First-principles data

HSE06+D3(BJ) predicts that an O vacancy near the interface of amorphous HfO2 on single-layer MoS2 (5.2 Å into the amorphous HfO2 from interface 1, at a site bonded to 4 Hf) (remark: one site in one model; one charge is only metastable; this method missed its lab check) has a vertical level above valence band of monolayer MoS2 (charge 0 to +1) of 1.51 eV, an energy gained by relaxing the defect in charge state +1 from the geometry of charge state 0 of 1.07 eV and a configuration coordinate displacement ΔQ for the +1/0 transition of 5.3 amu^½ Å.
HSE06+D3(BJ) predicts that a Mo vacancy near the interface of h-BN on monolayer MoS2 (3.1 Å into the monolayer MoS2 from interface 2, at a site bonded to 6 S) (remark: one site in one model; the carrier is trapped on other atoms nearby; not converged with the cell's size; a broken-symmetry spin state; this method missed its lab check) has a vertical level above valence band of monolayer MoS2 (charge -1 to -2) of 1.71 eV, an energy gained by relaxing the defect in charge state -2 from the geometry of charge state -1 of 0.05 eV, a vertical level above valence band of monolayer MoS2 (charge -2 to -1) of 1.52 eV, an energy gained by relaxing the defect in charge state -1 from the geometry of charge state -2 of 0.14 eV and a configuration coordinate displacement ΔQ for the -1/-2 transition of 2.8 amu^½ Å.